Relaxed structures from a DFT study of B on Ga's site at the threading screw (c-type) dislocation in GaN (P63mc)

They can include metastable forms and reference structures, such as a clean host or a free molecule. Learned potentials proposed many of the starting structures, and made any amorphous part.

The defect in the dipole's cell (BGa335N336, charge -1), relaxed in r2SCAN:
672
Lattice="17.5781 -19.2567 2.5678 20.6375 19.2567 -2.5087 0 0 10.3674" pbc="T T T"
N 15.376 13.306 -1.394
N 16.963 10.538 -1.336
N 23.309 10.566 -1.293
N 24.896 13.325 -1.288
N 20.136 10.554 -1.238
N 18.545 13.315 -1.193
N 21.72 13.325 -1.161
N 20.116 16.085 -0.961
N 23.293 16.091 -0.997
Ga 13.747 8.703 -0.915
Ga 26.515 8.726 -0.861
Ga 15.343 11.458 -0.8
Ga 15.34 5.951 -0.653
Ga 16.936 8.706 -0.679
Ga 24.924 11.475 -0.722
Ga 24.889 6.004 -0.64
Ga 20.129 8.721 -0.588
Ga 23.319 8.735 -0.65
Ga 18.532 11.463 -0.618
Ga 21.727 11.474 -0.592
Ga 16.932 14.214 -0.581
Ga 18.534 5.965 -0.499
Ga 21.719 5.981 -0.493
Ga 20.125 14.216 -0.466
Ga 23.321 14.222 -0.51
N 4.251 3.243 -0.263
Ga 16.951 3.212 -0.319
Ga 20.142 3.225 -0.264
Ga 23.323 3.246 -0.323
Ga 18.515 16.962 -0.262
Ga 21.704 16.966 -0.238
N 32.796 3.22 -0.082
Ga 12.198 0.458 0.024
Ga 15.383 0.464 -0.002
Ga 18.566 0.469 0.015
Ga 21.738 0.484 0.031
Ga 24.882 0.524 0.021
N 7.495 3.232 0.05
N 9.263 0.383 0.232
Ga 2.634 2.289 0.215
Ga 17.005 -2.289 0.329
Ga 5.829 2.287 0.343
Ga 34.442 2.266 0.318
Ga 23.384 -2.257 0.397
Ga 31.181 2.283 0.432
N 28.25 -3.155 0.5
Ga 13.824 -2.29 0.485
N 29.503 3.336 0.529
N 9.051 5.955 0.498
N 31.216 5.969 0.485
Ga 26.571 -2.219 0.639
N 10.619 8.71 0.696
Ga 24.984 -5.004 0.792
N 8.948 -3.156 0.777
N 10.737 3.217 0.802
Ga 32.865 5.01 0.81
N 29.65 8.723 0.759
N 7.43 -5.937 0.926
Ga 12.241 -5.034 0.911
Ga 10.633 -2.25 0.939
Ga 9.051 2.384 0.864
Ga 7.394 5.033 0.865
N 12.221 5.948 0.972
N 28.039 5.984 0.98
N 13.79 8.702 1.041
Ga 10.647 -7.788 1.148
Ga 26.568 -7.775 1.083
N 31.373 -3.159 1.146
Ga 8.985 7.783 1.148
N 26.479 8.735 1.094
Ga 28.152 -4.989 1.195
N 15.388 11.446 1.154
N 24.897 11.496 1.233
N 5.814 -3.17 1.314
Ga 29.71 5.075 1.349
N 15.369 5.922 1.304
N 24.892 5.962 1.315
N 16.961 8.69 1.276
N 23.307 8.724 1.304
N 18.551 11.465 1.336
Ga 29.738 -7.783 1.448
Ga 9.064 -4.994 1.367
N 13.801 3.137 1.442
N 26.477 3.196 1.369
Ga 10.581 5.025 1.388
N 20.134 8.708 1.365
N 21.722 11.481 1.362
N 16.976 14.225 1.373
N 23.309 14.251 1.444
Ga 7.479 -7.781 1.51
N 34.518 -3.168 1.503
Ga 29.735 -2.198 1.547
N 18.547 5.935 1.456
N 21.723 5.95 1.461
Ga 12.161 7.789 1.537
N 20.138 14.237 1.487
N 16.972 3.165 1.639
N 23.331 3.187 1.635
Ga 28.105 7.815 1.587
Ga 13.754 10.54 1.648
Ga 31.326 -5.028 1.683
N 7.163 -0.377 1.66
N 28.254 0.38 1.742
N 20.152 3.18 1.692
Ga 26.519 10.569 1.733
N 18.551 16.994 1.691
N 21.717 17.001 1.716
Ga 5.878 -5.036 1.788
N 1.025 -0.409 1.835
N 4.166 -0.393 1.797
N 32.877 -0.374 1.82
Ga 15.343 7.784 1.843
Ga 15.367 13.262 1.837
Ga 7.398 -2.258 1.888
N 36.067 -0.409 1.886
Ga 28.093 2.312 1.885
Ga 13.748 5.027 1.871
Ga 26.518 5.074 1.872
Ga 24.921 7.819 1.876
Ga 16.947 10.53 1.894
Ga 23.329 10.564 1.938
Ga 24.928 13.319 1.941
N 12.25 0.284 1.98
N 15.413 0.392 1.955
N 18.588 0.417 1.971
N 21.775 0.428 1.988
N 24.981 0.426 1.985
Ga 18.539 7.793 2.005
Ga 21.731 7.808 2.016
Ga 20.136 10.549 1.993
Ga 18.541 13.289 2.036
Ga 32.902 -2.284 2.13
N 29.537 -0.274 2.053
Ga 12.23 2.216 2.056
Ga 16.945 5.041 2.105
Ga 23.327 5.064 2.109
Ga 21.732 13.304 2.068
N 18.614 -16.021 2.229
Ga 4.25 -2.281 2.182
N 2.622 2.352 2.171
Ga 20.138 5.052 2.177
Ga 23.323 16.058 2.23
N 15.399 -16.028 2.265
N 17.015 -2.34 2.284
N 20.208 -2.325 2.271
Ga 8.807 0.342 2.305
Ga 15.379 2.286 2.323
Ga 24.933 2.325 2.323
N 34.44 2.348 2.275
N 5.805 2.379 2.293
Ga 20.129 16.044 2.267
N 13.836 -2.367 2.437
N 23.414 -2.316 2.356
Ga 18.561 2.299 2.407
Ga 21.748 2.311 2.413
N 17.001 -13.29 2.482
N 20.213 -13.282 2.497
N 18.612 -5.073 2.488
N 21.813 -5.059 2.54
N 31.179 2.457 2.472
N 13.783 -13.296 2.626
N 18.607 -10.549 2.598
N 17.007 -7.818 2.628
N 20.212 -7.805 2.616
N 15.415 -5.087 2.586
N 26.649 -2.319 2.615
Ga 34.479 0.45 2.639
Ga 2.602 0.463 2.574
Ga 5.719 0.473 2.577
Ga 37.655 0.455 2.638
Ga 31.36 0.583 2.583
N 23.426 -13.285 2.683
N 15.397 -10.559 2.675
N 21.816 -10.541 2.679
N 25.013 -5.038 2.748
Ga 17.004 -0.456 2.707
Ga 20.182 -0.445 2.714
Ga 23.372 -0.427 2.749
Ga 17.013 -16.973 2.771
N 13.806 -7.826 2.794
N 23.414 -7.793 2.757
Ga 13.844 -0.465 2.757
Ga 26.583 -0.41 2.792
N 8.962 2.267 2.819
N 7.423 5.062 2.819
N 32.837 5.095 2.761
N 12.189 -10.549 2.907
N 25.016 -10.543 2.914
N 12.23 -5.098 2.863
N 10.679 -2.427 2.899
Ga 18.606 -14.221 3.04
N 26.603 -7.788 3.04
Ga 18.615 -3.203 2.984
Ga 21.804 -3.186 3.024
Ga 4.204 3.214 2.963
Ga 15.413 -14.231 3.093
Ga 21.794 -14.218 3.135
N 10.606 -7.781 3.106
Ga 15.442 -3.217 3.07
Ga 10.717 -0.539 3.108
Ga 32.85 3.2 3.113
N 9.031 7.771 3.106
Ga 17.013 -11.475 3.224
Ga 20.201 -11.465 3.231
Ga 17.025 -5.966 3.204
Ga 20.209 -5.951 3.185
N 28.203 -5.048 3.154
Ga 25.005 -3.157 3.203
Ga 15.427 -8.729 3.338
Ga 18.612 -8.715 3.253
Ga 21.798 -8.703 3.321
Ga 23.393 -5.935 3.316
N 9.01 -4.999 3.328
Ga 7.378 3.18 3.263
N 10.627 4.975 3.35
N 29.627 5.038 3.287
Ga 13.822 -11.482 3.376
Ga 23.385 -11.464 3.397
N 29.784 -7.792 3.405
Ga 13.85 -5.984 3.384
Ga 12.301 -3.247 3.366
Ga 24.976 -8.705 3.539
N 7.432 -7.76 3.468
N 29.928 -2.455 3.494
N 12.203 7.756 3.496
N 28.067 7.789 3.544
Ga 12.236 -8.718 3.571
Ga 26.56 -5.941 3.613
N 31.413 -5.079 3.632
N 13.788 10.532 3.604
Ga 10.651 -11.472 3.694
Ga 10.654 -5.942 3.731
N 5.846 -4.985 3.746
Ga 28.198 -3.219 3.725
Ga 8.979 5.928 3.722
Ga 31.29 5.931 3.716
N 26.487 10.56 3.689
N 7.431 -2.176 3.847
N 27.942 2.262 3.821
N 13.796 4.986 3.829
N 26.471 5.049 3.826
N 15.375 7.765 3.799
N 24.894 7.805 3.828
N 16.964 10.536 3.847
N 15.376 13.303 3.79
Ga 9.062 -8.701 3.915
Ga 28.149 -8.709 3.871
Ga 29.619 3.218 3.883
Ga 10.571 8.703 3.923
N 20.138 10.551 3.946
N 23.311 10.562 3.892
N 24.896 13.325 3.897
Ga 29.748 -5.962 4.037
Ga 9.08 -3.171 3.982
N 12.245 2.174 4.001
Ga 10.568 3.139 3.997
N 18.551 7.781 3.958
N 21.723 7.796 3.969
Ga 29.706 8.714 3.987
N 18.549 13.308 3.99
N 21.722 13.322 4.022
N 32.989 -2.269 4.077
N 4.257 -2.235 4.138
Ga 29.749 -0.652 4.118
N 16.965 5.012 4.059
N 20.138 5.028 4.13
N 23.305 5.043 4.06
Ga 7.478 -5.934 4.153
Ga 12.153 5.933 4.199
Ga 28.124 5.967 4.22
N 20.12 16.08 4.223
N 23.295 16.09 4.187
N 15.385 2.245 4.277
N 24.88 2.294 4.272
Ga 13.747 8.701 4.269
Ga 26.521 8.727 4.323
Ga 31.389 -3.293 4.394
N 18.56 2.265 4.362
N 21.73 2.278 4.367
Ga 15.343 11.456 4.384
Ga 5.897 -3.178 4.54
N 31.352 0.444 4.541
N 2.651 0.502 4.527
N 5.853 0.535 4.509
Ga 15.341 5.95 4.531
Ga 24.919 5.991 4.538
Ga 16.937 8.705 4.505
Ga 23.325 8.73 4.534
Ga 24.925 11.475 4.463
N 34.512 0.485 4.59
N 37.683 0.492 4.592
Ga 26.515 3.257 4.633
Ga 20.131 8.718 4.596
Ga 18.534 11.459 4.567
Ga 21.729 11.471 4.592
Ga 16.937 14.203 4.604
N 17.008 -16.915 4.727
Ga 34.526 -3.228 4.728
N 13.778 -0.514 4.714
N 16.979 -0.493 4.662
N 20.162 -0.481 4.668
N 23.322 -0.473 4.7
N 26.425 -0.462 4.748
Ga 13.743 3.198 4.664
Ga 18.537 5.964 4.685
Ga 21.729 5.98 4.69
Ga 20.127 14.213 4.718
Ga 23.322 14.221 4.674
N 18.602 -3.228 4.939
Ga 7.508 -0.406 4.899
N 4.255 3.244 4.92
Ga 16.952 3.212 4.865
Ga 20.142 3.226 4.921
Ga 23.322 3.248 4.867
Ga 18.519 16.955 4.921
Ga 21.706 16.965 4.946
N 15.402 -14.177 5.048
N 18.605 -14.172 4.995
N 15.394 -3.239 5.027
N 21.809 -3.218 4.981
Ga 32.91 -0.504 5.03
Ga 4.261 -0.449 5.03
Ga 28.028 0.542 4.987
N 21.803 -14.164 5.089
N 20.215 -5.962 5.14
Ga 1.061 -0.46 5.064
Ga 36.093 -0.471 5.115
N 10.466 -0.41 5.088
N 32.858 3.231 5.051
N 17.006 -11.442 5.178
N 20.21 -11.435 5.184
N 18.611 -8.703 5.206
N 17.006 -5.971 5.159
N 25.022 -3.206 5.164
Ga 12.198 0.459 5.208
Ga 15.383 0.464 5.182
Ga 18.567 0.469 5.199
Ga 21.74 0.485 5.214
Ga 24.887 0.519 5.201
N 7.497 3.233 5.234
N 13.801 -11.446 5.332
N 15.403 -8.71 5.292
N 21.817 -8.7 5.276
N 13.795 -5.972 5.341
N 23.423 -5.956 5.273
N 12.167 -3.213 5.33
N 23.412 -11.445 5.351
N 9.264 0.384 5.416
Ga 2.639 2.29 5.399
Ga 15.412 -16.059 5.487
Ga 18.602 -16.049 5.456
N 12.195 -8.714 5.529
N 25.017 -8.711 5.496
Ga 17.006 -2.287 5.513
Ga 20.195 -2.278 5.499
Ga 5.831 2.287 5.527
Ga 34.477 2.27 5.499
N 26.621 -5.95 5.572
Ga 23.384 -2.258 5.582
Ga 17.008 -13.306 5.711
Ga 20.194 -13.295 5.726
N 10.602 -11.476 5.654
N 10.59 -5.944 5.691
Ga 18.61 -5.037 5.718
N 28.246 -3.165 5.682
Ga 13.825 -2.288 5.669
Ga 31.349 2.199 5.701
N 31.204 5.927 5.688
N 9.052 5.956 5.682
Ga 18.606 -10.546 5.828
N 28.197 -8.723 5.829
Ga 20.204 -7.787 5.846
Ga 15.424 -5.045 5.816
Ga 21.799 -5.026 5.769
Ga 26.565 -2.228 5.821
N 29.625 3.183 5.808
Ga 13.825 -13.311 5.856
Ga 23.378 -13.3 5.909
Ga 15.42 -10.554 5.905
Ga 21.794 -10.54 5.908
N 9.018 -8.708 5.871
Ga 17.016 -7.796 5.858
N 10.619 8.71 5.88
N 29.659 8.716 5.942
Ga 13.829 -7.801 6.026
Ga 23.391 -7.78 5.986
N 29.789 -5.95 5.993
Ga 24.982 -5.009 5.976
N 8.948 -3.153 5.961
Ga 9.052 2.385 6.049
N 10.739 3.218 5.986
Ga 7.395 5.034 6.049
Ga 32.869 4.989 5.996
Ga 12.235 -10.558 6.142
Ga 24.979 -10.549 6.142
N 7.43 -5.932 6.11
Ga 12.242 -5.03 6.094
Ga 10.634 -2.249 6.123
N 12.222 5.948 6.156
N 28.107 5.931 6.19
N 13.791 8.702 6.225
Ga 10.65 -7.779 6.332
Ga 26.568 -7.777 6.267
N 31.369 -3.163 6.327
Ga 8.985 7.783 6.331
N 26.493 8.717 6.279
N 15.388 11.447 6.338
Ga 28.151 -4.995 6.379
N 24.902 11.49 6.418
N 5.814 -3.169 6.498
N 15.371 5.922 6.488
N 24.909 5.952 6.49
N 16.962 8.69 6.46
N 20.136 8.707 6.549
N 23.314 8.719 6.488
N 18.551 11.466 6.52
N 21.725 11.48 6.545
Ga 29.737 -7.786 6.632
Ga 9.064 -4.99 6.551
N 13.802 3.137 6.626
N 26.558 3.159 6.585
Ga 29.722 4.916 6.585
Ga 10.582 5.026 6.572
N 18.55 5.934 6.64
N 21.73 5.948 6.644
N 16.974 14.228 6.559
N 23.31 14.25 6.628
Ga 7.479 -7.776 6.695
N 34.53 -3.188 6.684
Ga 29.724 -2.199 6.726
Ga 12.162 7.789 6.721
N 20.137 14.237 6.671
N 7.165 -0.376 6.844
N 16.974 3.165 6.823
N 23.344 3.186 6.822
Ga 28.124 7.787 6.757
Ga 13.754 10.541 6.832
Ga 31.323 -5.031 6.865
N 20.157 3.18 6.877
Ga 26.525 10.558 6.914
N 18.547 16.995 6.875
N 21.715 17.001 6.901
Ga 5.877 -5.034 6.972
N 1.031 -0.412 7.019
N 4.168 -0.393 6.98
N 32.91 -0.431 6.992
N 28.261 0.439 6.97
Ga 26.532 5.046 7.04
Ga 15.344 7.784 7.027
Ga 15.365 13.264 7.021
Ga 7.398 -2.257 7.072
N 36.082 -0.419 7.071
N 15.413 0.392 7.138
Ga 28.3 2.384 7.115
Ga 13.749 5.027 7.055
Ga 24.929 7.809 7.056
Ga 16.947 10.531 7.078
Ga 23.332 10.56 7.121
Ga 24.929 13.315 7.124
N 29.536 -0.278 7.243
N 12.251 0.284 7.164
N 18.589 0.417 7.155
N 21.776 0.428 7.171
N 24.978 0.42 7.161
Ga 12.231 2.216 7.24
Ga 18.54 7.792 7.188
Ga 21.735 7.806 7.199
Ga 20.137 10.549 7.177
Ga 18.54 13.291 7.22
Ga 32.914 -2.314 7.314
Ga 16.946 5.041 7.288
Ga 23.338 5.062 7.291
Ga 21.732 13.304 7.252
N 15.422 -16.024 7.44
N 18.623 -16.02 7.41
Ga 4.251 -2.281 7.366
N 2.631 2.352 7.355
Ga 20.142 5.052 7.359
Ga 23.322 16.057 7.414
N 17.015 -2.341 7.468
N 20.209 -2.325 7.455
N 23.414 -2.314 7.541
Ga 8.808 0.342 7.489
Ga 15.38 2.286 7.507
Ga 24.966 2.32 7.474
N 34.51 2.339 7.454
N 5.809 2.38 7.477
Ga 20.125 16.046 7.451
N 13.836 -2.368 7.62
Ga 18.564 2.299 7.591
Ga 21.757 2.311 7.595
N 31.435 2.319 7.564
N 17.003 -13.289 7.666
N 20.215 -13.281 7.681
N 18.612 -5.073 7.672
N 21.813 -5.058 7.724
N 13.785 -13.298 7.814
N 18.607 -10.549 7.782
N 17.007 -7.818 7.812
N 20.212 -7.805 7.8
N 15.415 -5.089 7.77
N 26.652 -2.312 7.8
Ga 34.488 0.443 7.809
Ga 2.605 0.462 7.758
Ga 5.721 0.474 7.76
Ga 31.409 0.526 7.795
Ga 37.661 0.454 7.821
N 23.427 -13.284 7.867
N 15.397 -10.56 7.859
N 21.816 -10.541 7.863
N 23.415 -7.792 7.941
N 25.014 -5.035 7.933
Ga 13.845 -0.465 7.941
Ga 17.004 -0.456 7.891
Ga 20.183 -0.444 7.897
Ga 23.375 -0.424 7.931
Ga 17.026 -16.972 7.953
N 13.804 -7.83 7.98
N 12.23 -5.099 8.047
Ga 26.591 -0.399 7.954
N 8.964 2.268 8.003
N 7.423 5.063 8.003
N 32.825 5.057 7.958
N 12.185 -10.561 8.1
N 25.017 -10.543 8.098
N 10.679 -2.428 8.083
Ga 4.208 3.214 8.147
Ga 18.608 -14.221 8.224
N 26.603 -7.788 8.224
Ga 18.615 -3.203 8.168
Ga 21.804 -3.186 8.208
Ga 15.417 -14.233 8.278
Ga 21.795 -14.218 8.319
N 10.607 -7.783 8.29
N 28.202 -5.048 8.338
Ga 15.442 -3.218 8.254
Ga 10.717 -0.54 8.292
Ga 32.897 3.157 8.311
N 9.031 7.772 8.29
Ga 17.014 -11.475 8.408
Ga 20.202 -11.464 8.414
Ga 18.612 -8.714 8.437
Ga 17.025 -5.967 8.389
Ga 20.209 -5.951 8.369
Ga 25.008 -3.151 8.384
Ga 7.38 3.18 8.447
Ga 15.426 -8.73 8.522
Ga 21.798 -8.703 8.505
Ga 23.394 -5.934 8.5
N 9.011 -5 8.512
N 10.627 4.975 8.533
Ga 13.822 -11.486 8.561
Ga 23.385 -11.464 8.581
N 29.784 -7.791 8.589
Ga 13.849 -5.987 8.569
Ga 12.301 -3.248 8.55
Ga 24.976 -8.705 8.722
N 7.436 -7.765 8.652
N 29.924 -2.456 8.677
N 29.518 4.755 8.662
N 12.203 7.757 8.679
N 28.062 7.773 8.715
Ga 12.232 -8.727 8.758
Ga 26.56 -5.941 8.797
N 31.412 -5.077 8.815
N 13.788 10.534 8.788
Ga 10.641 -11.51 8.883
Ga 10.655 -5.945 8.915
N 5.847 -4.986 8.93
Ga 28.194 -3.218 8.907
Ga 31.23 5.826 8.915
Ga 8.98 5.929 8.906
N 26.487 10.556 8.87
N 7.43 -2.177 9.031
N 13.795 4.986 9.013
N 26.412 5.062 8.993
N 15.374 7.766 8.983
N 24.885 7.811 9.01
Ga 9.065 -8.709 9.099
Ga 28.149 -8.708 9.055
N 28.134 2.527 9.051
N 18.549 7.781 9.142
Ga 10.572 8.704 9.107
Ga 29.748 -5.961 9.22
Ga 9.08 -3.172 9.166
N 12.245 2.174 9.185
Ga 10.568 3.14 9.18
N 16.964 5.012 9.243
N 23.291 5.042 9.245
N 21.72 7.797 9.152
Ga 29.701 8.693 9.17
Ga 7.479 -5.938 9.337
N 32.981 -2.262 9.268
N 4.256 -2.235 9.322
Ga 29.736 -0.646 9.264
N 20.133 5.027 9.312
N 24.884 2.283 9.431
Ga 12.153 5.934 9.383
Ga 28.05 5.975 9.405
N 15.384 2.244 9.461
N 18.56 2.264 9.545
N 21.732 2.277 9.549
B 29.112 3.51 9.493
Ga 31.385 -3.29 9.578
Ga 5.897 -3.179 9.723
N 2.647 0.502 9.711
N 5.851 0.534 9.693
N 16.978 -0.494 9.846
N 31.307 0.447 9.774
N 34.493 0.488 9.769
N 37.675 0.493 9.776
Ga 13.743 3.198 9.848
Ga 26.463 3.289 9.788
N 17.032 -16.918 9.91
Ga 34.519 -3.221 9.914
N 13.778 -0.515 9.898
N 20.161 -0.481 9.852
N 23.323 -0.47 9.886
N 26.425 -0.428 9.913
N 18.602 -3.228 10.123
Ga 7.507 -0.407 10.082
N 15.403 -14.179 10.235
N 18.606 -14.171 10.179
N 15.393 -3.242 10.211
N 21.81 -3.217 10.165
Ga 1.056 -0.459 10.247
Ga 32.889 -0.484 10.223
Ga 4.259 -0.45 10.214
Ga 28.04 0.547 10.152
N 21.804 -14.163 10.273
N 17.005 -5.973 10.343
N 20.215 -5.961 10.323
N 25.028 -3.196 10.346
Ga 36.08 -0.467 10.295
N 10.465 -0.411 10.273
N 17.003 -11.442 10.362
N 20.21 -11.434 10.368
N 18.61 -8.703 10.39
N 13.793 -11.458 10.516
N 23.412 -11.444 10.535
N 15.399 -8.715 10.476
N 21.818 -8.698 10.459
N 13.791 -5.981 10.526
N 23.425 -5.952 10.457
N 12.167 -3.216 10.514
Ga 18.614 -16.049 10.641
Ga 15.441 -16.063 10.673
N 12.184 -8.739 10.716
N 25.018 -8.709 10.679
Ga 20.194 -2.279 10.682
N 10.567 -11.553 10.842
N 26.623 -5.946 10.756
Ga 17.007 -13.304 10.894
Ga 20.195 -13.294 10.91
N 10.589 -5.952 10.875
Ga 18.609 -5.038 10.901
Ga 13.811 -13.323 11.036
Ga 18.604 -10.546 11.011
N 28.197 -8.721 11.012
Ga 17.013 -7.799 11.042
Ga 20.203 -7.786 11.029
Ga 15.421 -5.05 11
Ga 21.799 -5.025 10.952
Ga 23.378 -13.299 11.093
Ga 15.413 -10.56 11.088
Ga 21.794 -10.539 11.091
N 9.017 -8.725 11.056
Ga 13.821 -7.814 11.208
Ga 23.392 -7.778 11.169
N 29.79 -5.946 11.177
Ga 12.211 -10.595 11.318
Ga 24.979 -10.548 11.326
